* α-cristobalite SiO2(101) with 4.9 single silanols per nm², reaction O-TaCl4* + GeH4 → O-TaHCl3* + GeH3Cl (ligand swap with a co-reactant; following O-H* + TaCl5 → O-TaCl4* + HCl; the grafted Ta is bonded to one O and one OH of the surface), 1.63 nm² cell: r2SCAN+rVV10 transition-state interatomic distance of the Ta–H bond made in the reaction 1.82 Å, transition-state interatomic distance of the Ge–Cl bond made in the reaction 2.65 Å, d(H–Ge) at the TS (bond cleaved) 1.96 Å, d(Ta–Cl) at the TS (bond cleaved) 2.46 Å, ν_i(TS), lower bound 205 1/cm